Simulation summary

Q: What does r2SCAN+rVV10 give for trigonal Pb₂Sb₂Te₅ (space group P-3m1)?
A: The volume is 33.4 Å³ per atom.

Task: estimate the r²SCAN result for Th3CoSi2 (space group Pnma).
Answer: volume 23.5 Å³ per atom